First-principles data

| Compound | System | Method | Remark | Stable charge from the valence band maximum to the conduction band minimum of Si₀.₇₅Ge₀.₂₅ [e] |
|---|---|---|---|---|
| In on Si's site near the interface of pseudomorphic Si0.75Ge0.25 on Si(001) | distance from interface 1 into Si₀.₇₅Ge₀.₂₅ = 2.1 Å, 4 bonds to Si | HSE | one site in one model; shallow levels aren't counted | -1 |
| Si dangling bond (backed by two Si and one O) with added Br near the interface of SiO2 on Si0.75Ge0.25(001) strained to Si | in the Si₀.₇₅Ge₀.₂₅, 0.8 Å away from interface 2 | r²SCAN | one site in one model; shallow levels aren't counted; a lower structure may be missing | 0.00 |